First-principles data

Q: What does HSE06 give for Cd3Ga2S6 (space group R3, rhombohedral)?
A: The calculated energy band gap is 2.68 eV.

Q: What does HSE06 give for HfS4Sr2 (space group Pbam, orthorhombic)?
A: The calculated energy band gap is 2.39 eV.

Q: What does HSE06 give for ordered PbSe0.75S0.25 (space group P4/mmm, tetragonal)?
A: The calculated energy band gap is 0.68 eV.

Task: estimate the HSE06 result for AlCaHSi (space group P3m1, trigonal).
Answer: calculated energy band gap 0.89 eV

Q: What does HSE06 give for BrSbSe (space group Pnma, orthorhombic)?
A: The calculated energy band gap is 1.89 eV.
Measurements on it find a band gap of 1.84 eV (SbSI type).

Q: What does r2SCANh give for RhSbZr (space group P63/mmc, hexagonal)?
A: The calculated energy band gap is 0.00 eV.

Task: estimate the G0W0 with spin-orbit coupling result for As2Se3 (space group C2/m).
Answer: calculated energy band gap 1.05 eV
In experiments on As2Se3 (amorphous), the optical gap is 1.8 eV (bulk glass).

Task: estimate the HSE06 result for Ca2OP2Sr2 (space group I4/mmm, tetragonal).
Answer: calculated energy band gap 1.86 eV